Q: What does optPBE-vdW give for V₅Nb₅Ta₂ (No. 10)?
A: The volume is 16.4 Å³/atom.

Task: estimate the AM05 result for Bi₂GaZr₃Ta₃ (No. 189) (remark: doubtful: the cell's symmetry or starting geometry may have kept it from a lower structure).
Answer: volume 20.4 Å³/atom

Task: estimate the HSE result for InBN2 (I-42d).
Answer: volume 9.5 Å³/atom

Task: estimate the HSE result for In₂Ag₂Te₃Se (No. 7).
Answer: volume 32.7 Å³/atom